DFT results

HfPdIn2 (P4/mmm), gallium atom occupying an indium lattice site, 1 in 16 by r2SCAN -> lattice parameter along the a axis 3.183 Å, unit cell dimension c 7.575 Å, avg. dopant–NN distance (13 neighbors) 3.010 Å, volume change per atom -0.964 %